First-principles data

Crystal, Method, Shortest interatomic distance across the interface [angstrom], Potential step due to the interface dipole [eV]
P63/mmc Re(10-10) on Fm-3m BaS(100), r²SCAN+rVV10, 2.46, 2.51
"Fm-3m Al(100) on F-43m BeTe(100), fit 2", r²SCAN+rVV10, 2.53, -0.765
I4/mmm In(101) on P63/mmc LaSeF(0001), r²SCAN+rVV10, 2.81, -0.781
I4/mmm Hf3Te2(001) on Fm-3m ZrO2(111), r²SCAN+rVV10, 3.16, -0.0673
P6_3/mmc NbSe2(0001) on R-3c Ga2O3(0001), r²SCAN+rVV10, 2.81, -0.639
Pm-3m Ni3Si(110) on Fm-3m MgO(100), r²SCAN+rVV10, 1.95, 1.29
Fm-3m VH2(110) on I-42d ZnGeAs2(101), r²SCAN+rVV10, 1.97, -0.892
Pm-3m HoHg(110) on Ia-3 Tm2O3(110), r²SCAN+rVV10, 2.19, 2.55
Fm-3m TiN(100) on Pmn2_1 Cu2ZnSiS4(010), r²SCAN+rVV10, 2.00, -0.753
"P6_3/mmc Zr(0001) on Fm-3m Li3Sb(100), fit 3", r²SCAN+rVV10, 2.71, 2.86
Fm-3m Pt(100) on Cmme Pb2OClF(010), r²SCAN+rVV10, 2.39, 0.382
Fm-3m LaMg3(110) on F-43m BeSe(110), r²SCAN+rVV10, 2.77, -0.395